Computed values

With B3LYP-D4/C-PCM with 12 explicit outer waters, we obtain for [MnCl4(H2O)2]⁻(aq) (high-spin octahedral, S = 2) an average first-shell Mn–Cl distance of 2.340 Å, a mean Mn–O(aqua) distance of 2.274 Å, a H-bond count with outer waters (solute as donor) of 4 and a number of H-bonds accepted by the solute from the outer waters of 9.